Simulation summary

When Ni_1 on Ir(100) is calculated with r2SCAN+rVV10 (remark: functionals disagree on its spin), the shortest distance to an Ir atom at the most stable adsorption site is 2.48 Å, the elevation above the unadsorbed surface's outermost atom at the energetically lowest site is 1.59 Å, the Bader charge at the most stable site is 0.32 e and the adatom spin moment magnitude (Hirshfeld) at the preferred adsorption site is 1.05 μB.
We ran RPBE at r2SCAN's lattice on a Mg-for-Al substitution (Mg_Al) in sapphire (aluminium oxide) (charge -1, C3 symmetry) and found that its average Mg–O bond length over 3 bonds to the defect Mg is 1.940 Å.
When a vacancy of C next to interstitial H in 4H-SiC (space group P63mc) (on the quasi-cubic site of C, net spin 1 μB at charge 0 and 0 μB at charge -1) is calculated with HISS (remark: such barriers missed their lab check, and real ones can be far lower), the classical barrier for electron capture at charge state 0 (configuration-coordinate diagram) is 0.04 eV, the electron capture barrier from Marcus theory (initial charge state 0) is 0.00 eV and the hole capture barrier from Marcus theory (initial charge state -1) is 2.50 eV.
We ran RPBE-D3//r2SCAN+rVV10 on atomic N adsorbed on diamond(111), with one H on each top C atom (coverage 1.14 per nm²) (remark: not checked against measurements; at best metastable, as a reacted form is lower in r2SCAN+rVV10) and found that its energy of adsorption, negative when adsorption is favorable is -0.12 eV and its ΔE_ads relative to ½ N2(g) is 4.94 eV.
We ran r2SCAN ΔSCF on r2SCAN+rVV10 geometries on a Ga atom (in C2H6GaO; bonded to O and C, and to 2 O of the surface) of the adsorbed product of the step O-GaEt2* + H2O → O-GaEt(OH)* + C2H6 (earlier: GaEt3 binds at O-H and loses Et as C2H6) on hydroxylated m-HfO2(-111) with terminal and bridging OH coverages of 2.3 and 2.3 nm⁻² (coverage 0.76 per nm²) (remark: not checked against measurements; the product may have lower forms) and found that its Ga 2p3/2 chemical shift relative to Ga bonded to 3 C in gaseous triethylgallium is -0.07 eV, its initial-state part of the Ga 2p3/2 shift (relative to Ga bonded to 3 C in gaseous GaEt3) is 0.50 eV and its final-state (screening) part of the Ga 2p3/2 shift (relative to Ga bonded to 3 C in gaseous GaEt3) is -0.57 eV.
We ran DD-r2SCAN on the H–Al complex (H_i–Al_Si) in alpha-quartz silicon dioxide (space group P3_221) (net spin 1 μB at charge +1 and 0 μB at charge 0) (remark: from an extrapolated curve; such barriers missed their lab check, and real ones can be far lower) and found that its classical hole-capture energy barrier from the crossing of the configuration-coordinate curves, initial charge 0 is 0.03 eV.
When one impact of a neutral 15 eV Ar atom on GaN(0001) carrying 3 Cl per 4 outermost Ga (incident along the normal, aimed at a point 0.1 Å from the highest Ga atom, on a line that passes 1.78 Å from Cl 1.8 Å above the top and 1.85 Å from Cl 1.8 Å above the top, slab at 0 K, at the moment of the greatest force on the projectile) is calculated with r2SCAN molecular dynamics (remark: one trajectory, not a mean), the force acting on the projectile is 10.9 eV/Å, the separation between the projectile and its nearest Cl neighbour is 2.15 Å, the instantaneous penetration depth of the projectile from the topmost host atom (negative above it) is -2.72 Å and the projectile KE is 8.18 eV.
We ran HSE06 ΔSCF on r2SCAN+rVV10 geometries on a surface O atom (bonded to 2 Zr, and to O of the adsorbate; 0.3 Å below the adsorbate-free surface's top heavy atom) beside adsorbed atomic O on monoclinic ZrO2(-111) hydroxylated to 4.5 bridged OH groups/nm² (coverage 0.75 per nm²) (remark: its lab check passed, but had no case like this; a bond of the surface opens; less sure, as electrons probably drifted into a level that the hole pulls down) and found that its BE(O 1s) relative to E_vac of the surface prior to adsorption (single-line experimental calibration) is 536.67 eV and its O 1s relative binding energy (substrate line set to zero) is 2.04 eV.
We ran rev-vdW-DF2 on the reaction RuO(dmpd)* → RuO* + dmpd* on Ru(0001) (dmpd: 2,4-dimethylpentadienyl) (remark: close to its periodic image, so may depend on the cell's size; the barrier may be far too high, as the path may not begin at the reactant's lowest pose; the saddle is mainly another motion than the bond's breaking) and found that its length of the breaking Ru-C bond in the transition state is 3.67 Å, its imaginary frequency of the transition state (magnitude, rigid slab) is 105 cm^-1, its net QTAIM charge on the adsorbate in the transition state is -1.07 e and its zero-point energy correction to the forward activation energy is -0.02 eV.
When the reaction Si-H* + Ta(OEt)5 → Si-Ta(OEt)4* + EtOH (ligand exchange on a hydrogen-ended surface) on Si(100)-2×1 slab with the dangling bond of every dimer atom saturated by one H (1.18 nm² cell) is calculated with RPBE//r2SCAN+rVV10 (remark: not checked against measurements; crowded by its periodic images), the energy barrier relative to the adsorbed reactants is 1.46 eV, the barrier height measured from the separated reactants is 2.22 eV and the reverse energy barrier from the product state before desorption is 0.37 eV.
We ran DFT-HSE06 on B on Mg's site next to B on Mg's site in MgO (space group Fm-3m) (charge -1, spin 1/2, about C2v symmetry, nucleus: Mg with 6 O at 1.91 to 2.14 Å, 4.4 Å from the atom with the most spin, mean of 2 alike) and found that its ²⁵Mg NQCC is -14.5 MHz, its η_EFG is 0.02, its Voronoi spin population of the atom is 0.007 electrons, its integrated s spin density inside the atomic PAW sphere is 0.002 electrons, its spin-up minus spin-down p occupation in the atom's PAW sphere is 0.002 electrons and its atomic d spin population ρd (PAW sphere) is 0.001 electrons.
We ran PBEsol (partly with r2SCAN force constants) + T-matrix and Boltzmann transport on a Si-for-O substitution (Si_O) in β-gallia (space group C2/m) (threefold (two tetrahedral Ga neighbors) O site, neutral, Si relaxed off the site, 1e20 defects/cm³, averaged over directions) (remark: the same calculation in r2SCAN missed its lab check; probably a little high, from the phonon mesh) and found that its reduction in lattice thermal conductivity at room temperature is 23 % and its additional thermal resistivity at room temperature is 17 m K/kW.
We ran r2SCAN on HSE06 geometries on a Co-for-Ga substitution (Co_Ga) in ZB gallium(III) arsenide (charge -1, spin 3/2, about Td symmetry, nucleus: Ga with 4 As at 2.43 to 2.46 Å, 3.98 Å from the atom with the most spin, mean of 12 alike) and found that its Voronoi spin population of the atom is 0.011 electrons.
We ran binary-encounter-Bethe (BEB) theory on G0W0 levels//ωB97X-D3(BJ) on gaseous BCl2(Me-amd) (name: dichloro(N,N'-dimethylacetamidinato)borane) (remark: not checked against measurements) and found that its Maxwell-averaged electron ionisation rate coefficient ⟨σv⟩ at Te = 2 eV is 6e-16 m³/s, its Maxwell-averaged electron ionisation rate coefficient ⟨σv⟩ at Te = 3 eV is 4.9e-15 m³/s, its Maxwell-averaged electron ionisation rate coefficient ⟨σv⟩ at Te = 5 eV is 3.2e-14 m³/s and its Maxwell-averaged electron ionisation rate coefficient ⟨σv⟩ at Te = 10 eV is 1.7e-13 m³/s.
When a Ca-for-In substitution (Ca_In) in bixbyite indium sesquioxide (C2-symmetric In site, charge +1, no free-carrier scattering) is calculated with PBEsol (partly with r2SCAN force constants) + T-matrix and Boltzmann transport (remark: the same calculation in r2SCAN missed its lab check on dopants that give free carriers; the defect's scattering is probably a little low), the defect concentration for a 10% reduction in lattice thermal conductivity at room temperature is 5.2e+19 per cm³ and the defect concentration for a 50% reduction in lattice thermal conductivity at room temperature is 8.6e+20 per cm³.
When O-covered ZrN(100) at a coverage of 28.6 O atoms/nm², starting from the clean surface (0.84 nm² cell) is calculated with r2SCAN+rVV10 (remark: a rebuilt layer, which a real surface needn't reach; its electronic state is in doubt; the slab may be too thin), the ⟨q_Bader⟩ before modification, surface Zr sites taking up 5 added O is 1.99 e, the mean Bader charge of surface Zr bonded to 5 added O, after modification is 2.60 e, the dbb(Zr–N), mean over intact back bonds, before modification, surface Zr bonded to 5 added O is 2.251 Å and the mean bond distance from surface Zr carrying 5 added O to its back-bonded N neighbours, intact bonds, after modification is 2.300 Å.